SnZnSc2O6 (R3), -1% axial strain in the [0001] direction | GW (G0W0 from r2SCAN) | computed Eg 5.12 eV
SnSi3 (P-4m2), at 1 GPa | PBEsol+SOC | computed Eg 0.00 eV
Sc2Si (P63/mmc) | r2SCAN-L | computed Eg 0.00 eV
Zn3HgS3Se (P3m1) | PET-OMAD-S (machine-learned potential) | formation energy -0.60 eV atom⁻¹
Zn4CdTe4S (I-4) | GGA-PBEsol (remark: doubtful) | static dielectric constant ε0 11.6
TlAu5 (Cmmm) | r2SCAN meta-GGA | cell volume per atom 18.8 Å3/atom
HfRu2Ge (P4/mmm) | r2SCAN meta-GGA | B0 229 GPa
Sc3Zn2Sn (P4/mmm) | SevenNet-0 (machine-learned potential) | Voigt–Reuss–Hill shear modulus 12.74 GPa | VRH Young's modulus 36.16 GPa | elastic constant C11 84.67 GPa | elastic constant C12 71.46 GPa | elastic constant C13 67.67 GPa | elastic constant C33 91.27 GPa